Simulation summary

| Formula | Symmetry | Case | Theory | Remark | Result |
|---|---|---|---|---|---|
| orthorhombic Rb₂Ni₃S₄ | Fmmm, no. 69 | -2.25% [010] uniaxial strain, lateral dimensions fixed | vdW-DF-cx | - | mean electron mass 1.10 electron masses |
| orthorhombic KFeSiO₄ | Pna2₁, no. 33 | - | r2SCAN | - | net moment 0.0 μB per atom |
| cubic Ge₅C₃ | P4̄3m, no. 215 | +2% [001] uniaxial strain, lateral dimensions fixed | PBE | - | mean distance to the nearest neighbour 2.120 Å; shortest distance from Ge to its first shell of neighbours 2.093 Å; longest distance from Ge to its first shell of neighbours 2.305 Å |
| orthorhombic SrMn₄InO₇ | Cmc2₁, no. 36 | - | PBE+U | - | lattice constant a 6.241 Å; lattice constant b 11.35 Å; lattice constant c 10.67 Å |
| monoclinic Na₂PbGeS₄ | C2/m, no. 12 | - | PBE | - | lattice constant a 13.52 Å; lattice constant b 3.830 Å; lattice constant c 7.070 Å; density 4.199 g/cm³; mean distance to the nearest neighbour 2.620 Å; β of the conventional cell 101.3 ° |
| orthorhombic ZrNb | Cmmm, no. 65 | - | MACE-MPA-0 (machine-learned potential) | - | volume 20 Å³ per atom |
| hexagonal Pd₆GeSi₂ | P6̄2m, no. 189 | - | MACE-MPA-0 (machine-learned potential) | - | shear modulus (Hill average) 42.68 GPa; Young's modulus (Hill average) 118.0 GPa; elastic constant C11 222.1 GPa; elastic constant C12 154.7 GPa; elastic constant C13 151.5 GPa; elastic constant C33 167.7 GPa |
| monoclinic Mg₅AgAuZn₅ | Pm, no. 6 | (010)-plane biaxial strain: -1.5%, cell clamped out of plane | PBEsol | - | mean distance to the nearest neighbour 2.739 Å; shortest distance from Zn to its first shell of neighbours 2.661 Å; longest distance from Zn to its first shell of neighbours 3.053 Å |
| monoclinic CrTiCN | Cm, no. 8 | (001)-plane biaxial strain: +3.6%, cell clamped out of plane | PBEsol | - | net moment 0.0 μB per atom |
| trigonal InGa₅PAs₅ | P3m1, no. 156 | - | HSE06 | - | computed band gap 0.9 eV |
| cubic LiPtCd₂ | Fm3̄m, no. 225 | - | PBEsol | - | density of states within about 0.2 eV of the Fermi level 0.316 states/eV per atom; mean Fermi velocity 10.59 10⁵ m/s; Drude plasma energy (mean over directions) 7.682 eV; resistivity times mean free path, ρλ (mean over directions) 9.364 10⁻¹⁶ Ω m² |
| Ga2BAl3N6 | P31m | +2% biaxial strain in the (0001) plane, other dimensions held | SCAN | - | computed band gap 3.4 eV |
| tetragonal Mn₆In₂CN | P4/mmm, no. 123 | biaxial ε∥ = -1%, (001) plane | PBEsol | - | density of states within about 0.2 eV of the Fermi level 0.789 states/eV per atom; spin polarisation near the Fermi level -29.73 %; largest spin moment on one atom 1.215 μB; mean in-plane stress, positive in tension -5.186 GPa |
| tetragonal ordered MnSe₀.₅Te₀.₅ | P4̄m2, no. 115 | - | PBEsol | not the ground state | lowest optical phonon at the zone centre (negative if imaginary) 45.30 cm⁻¹ |
| trigonal ordered Cs₀.₅K₀.₅Br | P3̄m1, no. 164 | biaxial ε∥ = +1.5%, (0001) plane | PBE | without LO-TO splitting | top optical phonon 113 cm⁻¹ |
| tetragonal ordered AlAs₀.₅Sb₀.₅ | P4/mmm, no. 123 | at the lattice parameters of Al₂PSb | PET-MAD-S 1.6 (machine-learned potential) | - | bulk modulus 89 GPa |